DFT results

We ran LDA on Sb_As in Y2ScAs2 (P4/mbm, no. 127) (1 out of 12) and found that its density of electronic states g(E) within roughly 0.4 eV on either side of the Fermi level is 0.779 states/eV per atom.
When the (001) surface plane of InAs (P42/mnm, no. 136) (thickness t = 4.3 Å) is calculated with HSE06, the theoretical VBM–CBM gap is 2.31 eV. In the lab, bulk InAs (cubic, F-43m) shows a band gap of 0.35 eV (293 K).
When the (100) surface plane of Li2SrAsH (Cmcm, no. 63) (thickness t = 4.2 Å) is calculated with PBEsol, the E_vac − E_VBM is 3.49 eV.
We ran HSE06 on Co2N (Pnnm, no. 58) and found that its density of electronic states g(E) within roughly 0.2 eV on either side of the Fermi level is 0.406 states/eV per atom.
We ran r2SCAN on a neutral Sc vacancy in Sc2Pd2Ag (P4/mbm) (30-atom cell, from the pure elements) (remark: doubtful) and found that its energy of formation is 2.43 eV.
When Nb_Ta in TaP (I41md, no. 109) (10% Nb doping) is calculated with r2SCAN, the a-axis lattice constant is 3.326 Å, the lattice constant c is 11.40 Å, the average distance from the impurity site to the 6 nearest atoms is 2.534 Å and the ΔV_atom/V_atom is 0.046 %.
When the (110) surface plane of IrRhNi2Al4 (P4/mmm, no. 123) (thickness t = 6.2 Å) is calculated with LDA (remark: doubtful: it includes the strain energy of another functional's geometry), the specific surface energy is 2.21 J m-2.
When the (100) surface plane of Pd2Au5Ag2 (C2/m, no. 12) (thickness t = 8.5 Å) is calculated with HSE06, the density of electronic states g(E) within roughly 0.2 eV on either side of the Fermi level is 0.199 states/eV per atom.